First-principles data

Formula; Functional; Remark; Penetration barrier through the sheet from the landing site [eV]
one potassium atom on an unsupported, defect-free monolayer of 1H-TaS2; r2SCAN+rVV10 on rev-vdW-DF2 geometries; "not checked against measurements; noisy, as this method makes the sheet falsely magnetic"; 8.51